Simulation summary

r²SCAN run on Sc3Rh4In(110) (Im-3m) finished: surface energy per unit area = 1.73 J/m²
r2SCAN+rVV10 run on Ag2CuSbTe4(211) (I-42m) finished: surface energy per unit area = 0.35 J/m²
r²SCAN run on FeSe2 (Pa-3), (211) surface, no spin (remark: may be polar) finished: surface energy per unit area = 1.11 J/m²
GGA-PBEsol run on zinc orthosilicate-I(3-1-21) finished: surface energy per unit area = 1.11 J/m²
r²SCAN run on lutetium hydride oxide (LuHO) (Pnma), (011) facet finished: surface energy per unit area = 0.86 J/m²
r²SCAN run on SiBAs(112) (Imm2) finished: surface energy per unit area = 1.35 J/m²
r²SCAN run on ZnGaAlGeN4(110) (I-4) finished: surface energy per unit area = 2.98 J/m²
GGA-PBEsol run on Cu3Al4Si4(130) (Ibam) finished: surface energy per unit area = 1.07 J/m²